Simulation summary

With r2SCAN+rVV10, we obtain for C5H11Cl2NO2PtS [P1] a per-atom electron population of the occupied Cl(3p) states of 5.5 and a DOS-weighted average of E − E_VBM over occupied Cl 3p states of -2.01 eV.
With r2SCAN meta-GGA, we obtain for Ru5ScY4 [P4/mmm] a per-atom electron population of the occupied Y(4d) states of 2.1, a DOS-weighted average of E − E_F over occupied Y 4d states of -1.82 eV, a per-atom electron population of the occupied Sc(3d) states of 1.7, a DOS-weighted average of E − E_F over occupied Sc 3d states of -1.66 eV, a per-atom electron population of the occupied Ru(4d) states of 7.5 and a DOS-weighted average of E − E_F over occupied Ru 4d states of -1.44 eV.